First-principles data

Pt2B (P4/mmm) by r²SCAN → formation enthalpy -0.11 eV/atom
MoNi3Cu4 (P-4m2) by r²SCAN+rVV10 (remark: doubtful: it includes the strain energy of another functional's geometry) → formation enthalpy 0.17 eV/atom